According to DFT (PBEsol), W₂OsB₂ in Pnnm (r2SCAN-relaxed structure, c < a < b) has a (ρ₀λ)_a, constant mean free path of 20.6 ×10⁻¹⁶ Ω m², a ρλ along the b axis at constant λ of 14.5 ×10⁻¹⁶ Ω m², a resistivity–mean free path product for transport along c, constant-λ approximation of 10.4 ×10⁻¹⁶ Ω m² and a ρ0λ from the directionally averaged conductivity in the constant-mean-free-path approximation of 14.0 ×10⁻¹⁶ Ω m².
According to DFT (PBEsol), HfIrGe in Pnma (geometry optimized at the r²SCAN level, axis convention b < a < c) has a (ρ₀λ)_a, constant mean free path of 22.6 ×10⁻¹⁶ Ω m², a ρλ along the b axis at constant λ of 20.8 ×10⁻¹⁶ Ω m², a resistivity–mean free path product for transport along c, constant-λ approximation of 14.7 ×10⁻¹⁶ Ω m² and a ρ0λ from the directionally averaged conductivity in the constant-mean-free-path approximation of 18.7 ×10⁻¹⁶ Ω m².
At the LAK level, BaPdAs in P6̄m2 (at the r2SCAN equilibrium geometry) (remark: without dispersion, so weakly bound layers or chains may lie too far apart) shows a (ρ₀λ)_a, constant mean free path of 13.3 ×10⁻¹⁶ Ω m², a resistivity–mean free path product for transport along c, constant-λ approximation of 155 ×10⁻¹⁶ Ω m² and a ρ0λ from the directionally averaged conductivity in the constant-mean-free-path approximation of 19.2 ×10⁻¹⁶ Ω m².
At the r2SCAN with spin–orbit coupling level, CaAuAl in Pnma (geometry optimized at the r²SCAN level, axis convention b < a < c) shows a (ρ₀λ)_a, constant mean free path of 29.9 ×10⁻¹⁶ Ω m², a ρλ along the b axis at constant λ of 16.8 ×10⁻¹⁶ Ω m², a resistivity–mean free path product for transport along c, constant-λ approximation of 21.5 ×10⁻¹⁶ Ω m² and a ρ0λ from the directionally averaged conductivity in the constant-mean-free-path approximation of 21.5 ×10⁻¹⁶ Ω m².
According to LAK, LaPtGe in I4₁md (at the r2SCAN equilibrium geometry) has a (ρ₀λ)_a, constant mean free path of 19.9 ×10⁻¹⁶ Ω m², a resistivity–mean free path product for transport along c, constant-λ approximation of 28.9 ×10⁻¹⁶ Ω m² and a ρ0λ from the directionally averaged conductivity in the constant-mean-free-path approximation of 22.2 ×10⁻¹⁶ Ω m².
According to DFT (r2SCAN), Li2CuAs in P63/mmc (r2SCAN structure) has a (ρ₀λ)_a, constant mean free path of 47.3 ×10⁻¹⁶ Ω m², a resistivity–mean free path product for transport along c, constant-λ approximation of 164 ×10⁻¹⁶ Ω m² and a ρ0λ from the directionally averaged conductivity in the constant-mean-free-path approximation of 62.0 ×10⁻¹⁶ Ω m².
According to DFT (PBEsol), Ru₂B₃ in P6₃/mmc (remark: not checked against measurements) has a (ρ₀λ)_a, constant mean free path of 13.2 ×10⁻¹⁶ Ω m², a resistivity–mean free path product for transport along c, constant-λ approximation of 19.2 ×10⁻¹⁶ Ω m² and a (ρ₀λ)_avg, average over transport directions, constant mean free path of 14.7 ×10⁻¹⁶ Ω m².
According to LAK, Mg₂Ir₅BeB₂ in P4/mbm (at the r2SCAN equilibrium geometry) has a (ρ₀λ)_a, constant mean free path of 20.4 ×10⁻¹⁶ Ω m², a resistivity–mean free path product for transport along c, constant-λ approximation of 6.70 ×10⁻¹⁶ Ω m² and a ρ0λ from the directionally averaged conductivity in the constant-mean-free-path approximation of 12.1 ×10⁻¹⁶ Ω m².
At the DFT (r2SCAN) level, HfMoGe in Pnma (r2SCAN structure, axes b < a < c) shows a (ρ₀λ)_a, constant mean free path of 21.5 ×10⁻¹⁶ Ω m², a ρλ along the b axis at constant λ of 28.0 ×10⁻¹⁶ Ω m², a resistivity–mean free path product for transport along c, constant-λ approximation of 21.0 ×10⁻¹⁶ Ω m² and a ρ0λ from the directionally averaged conductivity in the constant-mean-free-path approximation of 23.1 ×10⁻¹⁶ Ω m².
At the DFT (PBEsol) level, nickeline (NiAs) (remark: not checked against measurements; the lattice has imaginary phonons at 295 K in one or more functionals) shows a (ρ₀λ)_a, constant mean free path of 8.21 ×10⁻¹⁶ Ω m², a resistivity–mean free path product for transport along c, constant-λ approximation of 7.61 ×10⁻¹⁶ Ω m² and a (ρ₀λ)_avg, average over transport directions, constant mean free path of 8.00 ×10⁻¹⁶ Ω m².
According to DFT (PBEsol), Y₂Cu₂In in P4/mbm (at the r2SCAN equilibrium geometry) has a (ρ₀λ)_a, constant mean free path of 16.8 ×10⁻¹⁶ Ω m², a resistivity–mean free path product for transport along c, constant-λ approximation of 9.68 ×10⁻¹⁶ Ω m² and a ρ0λ from the directionally averaged conductivity in the constant-mean-free-path approximation of 13.5 ×10⁻¹⁶ Ω m².
According to LAK, Y₂CdGe₂ in P4/mbm (at the r2SCAN equilibrium geometry) has a (ρ₀λ)_a, constant mean free path of 39.0 ×10⁻¹⁶ Ω m², a resistivity–mean free path product for transport along c, constant-λ approximation of 21.3 ×10⁻¹⁶ Ω m² and a ρ0λ from the directionally averaged conductivity in the constant-mean-free-path approximation of 30.5 ×10⁻¹⁶ Ω m².
At the DFT (PBEsol) level, thiospinel CuIr₂S₄ in Fd3̄m (at the r2SCAN equilibrium geometry) shows a ρ₀λ figure of merit in the constant-mean-free-path approximation of 24.5 ×10⁻¹⁶ Ω m².
At the hybrid DFT (HSE06) level, GaNb₄S₈ in F4̄3m (at the r2SCAN equilibrium geometry) shows a ρ₀λ figure of merit in the constant-mean-free-path approximation of 43.1 ×10⁻¹⁶ Ω m².
At the hybrid DFT (HSE06) level, Na₂Tl in C222₁ (after r2SCAN structural relaxation, unit cell with a < c < b) (remark: its Fermi surface is small, so slight doping could change this greatly) shows a (ρ₀λ)_a, constant mean free path of 154 ×10⁻¹⁶ Ω m², a ρλ along the b axis at constant λ of 207 ×10⁻¹⁶ Ω m², a resistivity–mean free path product for transport along c, constant-λ approximation of 167 ×10⁻¹⁶ Ω m² and a ρ0λ from the directionally averaged conductivity in the constant-mean-free-path approximation of 173 ×10⁻¹⁶ Ω m².
At the r2SCAN with spin–orbit coupling level, NiRhAs in P4/nmm (r2SCAN structure) shows a (ρ₀λ)_a, constant mean free path of 26.6 ×10⁻¹⁶ Ω m², a resistivity–mean free path product for transport along c, constant-λ approximation of 37.7 ×10⁻¹⁶ Ω m² and a ρ0λ from the directionally averaged conductivity in the constant-mean-free-path approximation of 29.5 ×10⁻¹⁶ Ω m².
At the DFT (PBEsol) level, Pd₅HgAs in P4/mmm (at the r2SCAN equilibrium geometry) shows a (ρ₀λ)_a, constant mean free path of 14.3 ×10⁻¹⁶ Ω m², a resistivity–mean free path product for transport along c, constant-λ approximation of 12.3 ×10⁻¹⁶ Ω m² and a ρ0λ from the directionally averaged conductivity in the constant-mean-free-path approximation of 13.6 ×10⁻¹⁶ Ω m².
At the r2SCAN with spin–orbit coupling level, La₂Zn₅Sn in Cmcm (after r2SCAN structural relaxation, unit cell with a < c < b) shows a (ρ₀λ)_a, constant mean free path of 17.9 ×10⁻¹⁶ Ω m², a ρλ along the b axis at constant λ of 48.2 ×10⁻¹⁶ Ω m², a resistivity–mean free path product for transport along c, constant-λ approximation of 30.9 ×10⁻¹⁶ Ω m² and a ρ0λ from the directionally averaged conductivity in the constant-mean-free-path approximation of 27.6 ×10⁻¹⁶ Ω m².
According to hybrid DFT (HSE06), La7Os4C9 in C2/m (r2SCAN structure, axes b < c < a) has a ρ0λ from the directionally averaged conductivity in the constant-mean-free-path approximation of 70.4 ×10⁻¹⁶ Ω m².
According to LAK, YRu3B2 in P6/mmm (r2SCAN structure) has a (ρ₀λ)_a, constant mean free path of 13.0 ×10⁻¹⁶ Ω m², a resistivity–mean free path product for transport along c, constant-λ approximation of 8.61 ×10⁻¹⁶ Ω m² and a ρ0λ from the directionally averaged conductivity in the constant-mean-free-path approximation of 11.1 ×10⁻¹⁶ Ω m².
According to DFT (PBEsol), Nb2Se in C2/m (r2SCAN structure, axes b < c < a) has a ρ0λ from the directionally averaged conductivity in the constant-mean-free-path approximation of 25.5 ×10⁻¹⁶ Ω m².
According to DFT (PBEsol), NiAs-type NiSb (remark: not checked against measurements) has a (ρ₀λ)_a, constant mean free path of 9.32 ×10⁻¹⁶ Ω m², a resistivity–mean free path product for transport along c, constant-λ approximation of 10.2 ×10⁻¹⁶ Ω m² and a (ρ₀λ)_avg, average over transport directions, constant mean free path of 9.59 ×10⁻¹⁶ Ω m².
According to RPBE, hcp Os (remark: not checked against measurements) has a (ρ₀λ)_a, constant mean free path of 6.60 ×10⁻¹⁶ Ω m², a resistivity–mean free path product for transport along c, constant-λ approximation of 4.43 ×10⁻¹⁶ Ω m² and a (ρ₀λ)_avg, average over transport directions, constant mean free path of 5.67 ×10⁻¹⁶ Ω m².
According to r2SCAN with spin–orbit coupling, MgZn2-type KPb₂ (at the r2SCAN equilibrium geometry) has a (ρ₀λ)_a, constant mean free path of 28.2 ×10⁻¹⁶ Ω m², a resistivity–mean free path product for transport along c, constant-λ approximation of 25.8 ×10⁻¹⁶ Ω m² and a ρ0λ from the directionally averaged conductivity in the constant-mean-free-path approximation of 27.4 ×10⁻¹⁶ Ω m².
At the hybrid DFT (HSE06) level, HfIr₃ in Pm3̄m (remark: not checked against measurements) shows a ρ₀λ figure of merit in the constant-mean-free-path approximation of 9.62 ×10⁻¹⁶ Ω m².
At the DFT (r2SCAN) level, Ta₂Be₁₇ in R3̄m (at the r2SCAN equilibrium geometry) shows a (ρ₀λ)_a, constant mean free path of 16.2 ×10⁻¹⁶ Ω m², a resistivity–mean free path product for transport along c, constant-λ approximation of 14.3 ×10⁻¹⁶ Ω m² and a ρ0λ from the directionally averaged conductivity in the constant-mean-free-path approximation of 15.5 ×10⁻¹⁶ Ω m².
At the DFT (r2SCAN) level, NbNiB in Cmcm (r2SCAN-relaxed structure, c < a < b) shows a (ρ₀λ)_a, constant mean free path of 11.8 ×10⁻¹⁶ Ω m², a ρλ along the b axis at constant λ of 30.6 ×10⁻¹⁶ Ω m², a resistivity–mean free path product for transport along c, constant-λ approximation of 14.4 ×10⁻¹⁶ Ω m² and a ρ0λ from the directionally averaged conductivity in the constant-mean-free-path approximation of 16.0 ×10⁻¹⁶ Ω m².
At the LAK level, K₃Au₅Pb in Imma (after r2SCAN structural relaxation, unit cell with a < c < b) shows a (ρ₀λ)_a, constant mean free path of 24.5 ×10⁻¹⁶ Ω m², a ρλ along the b axis at constant λ of 84.3 ×10⁻¹⁶ Ω m², a resistivity–mean free path product for transport along c, constant-λ approximation of 58.2 ×10⁻¹⁶ Ω m² and a ρ0λ from the directionally averaged conductivity in the constant-mean-free-path approximation of 42.9 ×10⁻¹⁶ Ω m².
At the DFT (PBEsol) level, SrIr₂B₂ in Fddd (crystal structure from r²SCAN, cell edges a, b, c in order of increasing length) shows a (ρ₀λ)_a, constant mean free path of 40.9 ×10⁻¹⁶ Ω m², a ρλ along the b axis at constant λ of 26.8 ×10⁻¹⁶ Ω m², a resistivity–mean free path product for transport along c, constant-λ approximation of 58.0 ×10⁻¹⁶ Ω m² and a ρ0λ from the directionally averaged conductivity in the constant-mean-free-path approximation of 38.0 ×10⁻¹⁶ Ω m².
At the TASK level, YNi4B in P6/mmm (remark: not checked against measurements) shows a (ρ₀λ)_a, constant mean free path of 25.1 ×10⁻¹⁶ Ω m², a resistivity–mean free path product for transport along c, constant-λ approximation of 9.26 ×10⁻¹⁶ Ω m² and a (ρ₀λ)_avg, average over transport directions, constant mean free path of 16.0 ×10⁻¹⁶ Ω m².
According to DFT (PBEsol), Sc₄NCl₆ in Pbam (r2SCAN-relaxed structure, c < a < b) has a (ρ₀λ)_a, constant mean free path of 425 ×10⁻¹⁶ Ω m², a ρλ along the b axis at constant λ of 434 ×10⁻¹⁶ Ω m², a resistivity–mean free path product for transport along c, constant-λ approximation of 18.7 ×10⁻¹⁶ Ω m² and a ρ0λ from the directionally averaged conductivity in the constant-mean-free-path approximation of 51.6 ×10⁻¹⁶ Ω m².
At the hybrid DFT (HSE06) level, alpha-Tl (at the r2SCAN equilibrium geometry) shows a (ρ₀λ)_a, constant mean free path of 12.8 ×10⁻¹⁶ Ω m², a resistivity–mean free path product for transport along c, constant-λ approximation of 8.78 ×10⁻¹⁶ Ω m² and a ρ0λ from the directionally averaged conductivity in the constant-mean-free-path approximation of 11.1 ×10⁻¹⁶ Ω m².